Calculated properties

1. InGaZnO4 in the amorphous state, O atom (bonded to 1 Ga and 2 Zn; to 2 Ga and 1 Zn without the defect; 1.70 Å from the defect) at an O vacancy holding one H (charge +1; as H on metal; the missing O was bonded to 2 Ga and 2 Zn; nearest metals Zn at 1.7 Å, Ga at 1.7 Å, Ga at 2.3 Å, Zn at 2.6 Å and Zn at 3.6 Å): HSE06 on r²SCAN geometries (remark: such values missed their lab check; a learned potential made the glass) ¹⁷O quadrupolar coupling constant C_Q 4.03 MHz